DFT results

| Compound | Symmetry | System | Functional | Remark | Surface energy per unit area [J/m2] |
|---|---|---|---|---|---|
| O6 Pb1 Ti2 | C2/m | (1 1 0) face | DFT-r2SCAN | - | 0.88 |
| orthorhombic NiGe | - | (2 1 0) face, non-spin-polarized | DFT-r2SCAN | - | 1.44 |
| Cu2 Ga9 Y3 | Immm | (0 1 1) face | DFT-r2SCAN | - | 1.04 |
| In1 N1 Zr3 | Cmcm | (1 3 0) face | DFT (LDA) | - | 1.87 |
| B2 Ge1 Ir5 Sc2 | P4/mbm | (1 1 1) face | DFT-r2SCAN | - | 2.19 |
| Ag16 B8 Ga7 Sc1 Se32 | I-4 | (1 0 0) face | DFT-r2SCAN | perhaps lowered by a distortion | 0.69 |
| Lu1 N3 Zn3 | P6_3/mmc | (10-10) face | DFT-r2SCAN | - | 1.34 |
| Mo1 Pb4 Sn11 Te16 | I4/mmm | (0 1 1) face | r2SCAN+rVV10 | - | 0.35 |
| ordered Mg0.5Hg0.25Zn0.25Se | I-42m | (1 1 4) face | DFT-r2SCAN | - | 0.52 |
| B1 Fe2 Ni1 | I-4 | (3 1 0) face | DFT-r2SCAN | - | 2.59 |
| ordered Ba0.5Ca0.5Sn | Cmcm | (0 4 1) face | DFT-r2SCAN | - | 0.49 |
| TiZnGa2 | P4/mmm | (212) surface | DFT-r2SCAN | - | 1.41 |
| Zr3PbC | Pm-3m | (100) surface | r2SCAN+rVV10 | - | 1.50 |
| Zr4Cd2N | Fd-3m | (311) surface | r2SCAN+rVV10 | - | 1.78 |
| Ba1 Cu1 Fe1 O5 Y1 | P4mm | (1 0 1) face | DFT-r2SCAN | may be polar | 1.34 |
| Ca2LaGe4 | Immm | (001) surface | DFT-r2SCAN | - | 0.51 |
| B3 Pd7 | P6_3mc | (21-30) face | RPBE | - | 1.23 |
| Al2 Si4 Ta3 | C2 | (2 0 -1) face | DFT-r2SCAN | - | 2.18 |
| Ag3 Ge2 P6 Sn3 | I-43m | (1 1 0) face | DFT-r2SCAN | perhaps lowered by a distortion | 0.81 |
| O1 Zn2 Zr3 | P4_132 | (1 0 0) face | DFT-r2SCAN | - | 1.75 |
| F32 Hg7 Mn1 Rb16 | P4/mmm | (0 0 1) face | DFT-r2SCAN | - | 0.22 |
| Sc2CO | R-3m | (10-17) surface | DFT-r2SCAN | - | 1.58 |
| Cu1 Pt2 Zr1 | P4/mmm | (1 1 1) face | DFT-r2SCAN | - | 1.26 |
| Ag1 As1 Se2 | R-3m | (21-34) face | DFT-r2SCAN | perhaps lowered by a distortion | 0.20 |
| Cs2Na2Bi | R-3m | (0001) surface | r2SCAN+rVV10 | - | 0.11 |
| Hf2 N1 Zr1 | C2/c | (3 0 -1) face | DFT-r2SCAN | - | 2.20 |
| Nd8 P4 S3 | C2/m | (2 0 -1) face | r2SCAN+rVV10 | - | 0.89 |
| Mg2GaSbN4 | Pmn21 | (230) surface | DFT-r2SCAN | - | 1.47 |
| Co2 Sb1 Se1 | P-6m2 | (20-21) face | r2SCAN+rVV10 | - | 0.99 |
| Hf5 Te1 | C2/m | (2 0 1) face | DFT-r2SCAN | - | 1.42 |
| Al1 Ge3 Ru4 | R3 | (11-23) face | DFT-r2SCAN | - | 1.98 |
| Ga2 S2 Te1 | Cc | (2 0 1) face | DFT-r2SCAN | - | 0.26 |